DFT results

crystal & space group & system & method & remark & result & expt. \\
\hline
Al$_2$InTlBr$_8$ & P$\bar{1}$, #2 & - & LDA & doubtful & conduction-band effective mass 0.77 m₀ & - \\
Ti$_2$FeS$_4$ & C2/m, #12 & (0 0 1)-oriented surface, 5.0 Å slab & LDA & doubtful & DOS near E$_F$ (about ±0.2 eV) 0.701 states/eV per atom & - \\
SiGe$_7$ & P$\bar{4}$3m, #215 & - & PET-OMat-S (machine-learned potential) & - & volume per atom 23.4 Å³/atom & - \\
SrLiN & P4$_2$/mmc, #131 & neutral Sr self-interstitial, cell size N$_{atoms}$ = 24 & PBE+D3 & doubtful & net μ$_{spin}$ per cell 0.000 μB & - \\
In$_2$AlCu$_3$O$_6$ & C2/m, #12 & (0 1 0)-oriented surface, 14.2 Å slab & PBEsol & - & ionisation energy 4.16 eV & - \\
chalcopyrite magnesium silicon nitride & - & (1 1 0)-oriented surface, 8.2 Å slab & MACE-MPA-0 (machine-learned potential) & - & specific surface energy 2.26 J/m2 & - \\
SiC & P63/mmc & (10-10) surface, 9.9 Å film & PBEsol & - & specific surface energy 3.34 J/m2 & SiC (hexagonal, P63mc): mean surface energy 3 J/m² \\
ZrS & - & (110) film, about 8 Å thick & PBE & - & work function φ 3.00 eV & - \\
HgP4 & P21/c & neutral P vacancy (next to 2 P), 40-atom cell, P-rich & r2SCAN+D3(BJ)-ATM & doubtful: it includes the strain energy of another functional's geometry & energy of formation 1.54 eV & - \\
BiNbLi$_2$O$_6$ & R$\bar{3}$, #148 & - & PBE & - & incompressibility 119 GPa & - \\
Tl3As5O9 & P31m & sheet, 1 layer & LDA & - & computed band-gap energy 2.11 eV & - \\
NiFeB$_2$ & Amm2, #38 & - & PBE & - & DOS near E$_F$ (about ±0.4 eV) 0.434 states/eV per atom; spin polarization P close to the Fermi level -4.58 %; highest spin magnetic moment among all atomic sites 1.181 μB & - \\
MoSeTe & P$\bar{3}$m1, #164 & Br-for-Te substitution, at a (0001) biaxial strain of +1.2% (ordered structure's axes), site fraction 1/8 & rev-vdW-DF2 & - & ΔE$_{sub}$ 0.34 eV & - \\
yttrium phosphate & - & (100)-oriented slab, about 10 Å thick, with sulfur in place of the outermost oxygen & r2SCAN & - & ionisation energy 5.73 eV & - \\
palladium & - & (1 1 0)-oriented surface, 5.5 Å slab & r2SCAN & doubtful: it includes the strain energy of another functional's geometry & specific surface energy 1.86 J/m2 & Pd (fcc, Fm-3m): mean surface energy 2.1 J/m² \\
AlBP2 & Cm & (010) surface, 8.3 Å film & PBEsol & - & average distance from each atom to its closest neighbor 2.010 Å; vertical distance between the film's topmost and bottommost nuclei 7.602 Å; shortest interatomic contact 1.811 Å & - \\